First-principles data

r²SCAN run on rhombohedral Nb2Ta2HfN5 in No. 160 (remark: doubtful) finished: D(E) averaged from about 0.2 eV below to about 0.2 eV above E_F = 0.426 states/eV per atom
r²SCAN run on rhombohedral Zn4MgO5 in No. 160, (0001) biaxial strain, ε = +1% finished: average electron effective mass = 0.22 mₑ
LDA run on CrVS4 in P-6m2 (remark: doubtful) finished: ΔE_f = -1.07 eV per atom
GGA-PBEsol run on orthorhombic TaBiSr2O6 in No. 25, P = 2 GPa (remark: doubtful) finished: average electron effective mass = 3.36 mₑ